Computed values

cubic CsPbF3 (#221)
functional: DFT (LDA)
calculated band gap: 2.55 eV

orthorhombic Ge4 Nb1 Ti1 (#22)
functional: DFT-PBEsol
volume: 15.7 Å³/atom

Pd4GeSi3 (P21/m)
functional: SevenNet-0 (machine-learned potential)
volume: 15.3 Å³/atom

orthorhombic ordered Na2MgSe0.5S1.5 (#42), under uniaxial strain of +4.5% in the [010] direction, other dimensions fixed
functional: WC
calculated band gap: 2.41 eV

monoclinic Al1 Bi2 Fe1 O6 (#12)
functional: WC
remark: doubtful
largest spin moment on one atom: 2.089 μB

monoclinic Cl10 Sc7 (#12), (001) in-plane biaxial strain of -0.5%
functional: DFT (r2SCAN)
density of states within about 0.4 eV of the Fermi level: 0.455 states/eV per atom

Cu2InSb (P4/mmm)
functional: DFT-PBE
calculated band gap: 0.00 eV

hexagonal Ag3 As1 Ca3 P2 (#174)
functional: r²SCAN+D3(BJ)
volume: 19.9 Å³/atom

monoclinic B3 Co4 (#15), -3% uniaxial strain parallel to [010]
functional: DFT-PBEsol
longest distance from B to its first shell of neighbours: 2.311 Å
mean transverse strain: 0.986 %

trigonal Ge2 Si1 (#156)
functional: DFT-PBEsol
lattice constant a: 3.960 Å
lattice constant c: 9.692 Å
density: 4.374 g/cm³
mean distance to the nearest neighbour: 2.413 Å
shortest distance from Si to its first shell of neighbours: 2.402 Å
longest distance from Si to its first shell of neighbours: 2.419 Å

monoclinic ordered In0.5Ga0.5As0.5P0.5 (#8), -3% (010) biaxial strain, out-of-plane dimension fixed
functional: WC
hole mass (harmonic mean over directions): 0.112 m_e
energy relative to the unstrained cell: 23.28 meV/atom
mean in-plane stress, positive in tension: -5.406 GPa

Nb2Mo2Ge3Si5 (Amm2)
functional: RPBE
remark: doubtful: it includes the strain energy of another functional's geometry
formation energy: -0.31 eV/atom

trigonal Cd1 S6 Zn5 (#156)
functional: Stillinger-Weber (force field)
volume: 20.6 Å³/atom

orthorhombic ordered Ge0.3Si0.7 (#44)
functional: optB86b-vdW
calculated band gap: 0.42 eV
expt.: Ge0.3Si0.7 (alloy, amorphous): optical gap = 1.55 eV (film, hydrogenated (a-Si1-xGex:H), glow discharge)

hexagonal Br3 Rb1 V1 (#194)
functional: DFT (r2SCAN)
largest spin moment on one atom: 2.601 μB
expt.: ordered moment = 1.53 μB (for V, neutron diffraction)

orthorhombic Cr1 Mo1 O12 W2 (#44), external pressure of 16 GPa
functional: DFT-PBEsol
longest distance from Mo to its first shell of neighbours: 1.861 Å
change in volume: -9.014 %